First-principles data

Sn<sub>8</sub>RuMn<sub>3</sub> (P422) / PBEsol / mixing enthalpy with respect to I4/mcm MnSn<sub>2</sub> and I4/mcm RuSn<sub>2</sub> -11.66 meV per atom / isotropic Poisson ratio (VRH) 0.222 / aggregate compressional wave velocity V<sub>P</sub> 4.594 km s⁻¹ / speed of sound (shear waves, polycrystal) 2.745 km s⁻¹ / θ<sub>D</sub>^el 339.2 K